DFT results

With r²SCAN, we obtain for Zr6RuO (space group P-1) a DOS at EF of 0.47 per eV per atom.

Calculations on Ni4Cu (space group I4/m) with r²SCAN yield a DOS at EF of 0.94 per eV per atom.